Computed values

formula & system & functional & remark & layer-projected weight of the conduction band minimum (CBM) on layer 1 from the bottom [%] & layer-projected weight of the conduction band minimum (CBM) on layer 2 from the bottom [%] & layer-projected weight of the conduction band minimum (CBM) on layer 3 from the bottom [%] & layer-projected weight of the conduction band minimum (CBM) on layer 4 from the bottom [%] \\
\hline
AbA BcB CaC AbA homostructure of 4 WS2 monolayers & anion positions in capital letters, lowest atomic plane first & HSE06 on r2SCAN+rVV10 geometries & not checked against measurements & 100 & 0.00 & 0.00 & 0.00 \\
a 4-layer stack of MoSe2 in AbA BcB CbC AcA stacking & sites lettered from the bottom, anions in capitals & r2SCAN+rVV10 & not checked against measurements & 16 & 34 & 34 & 16 \\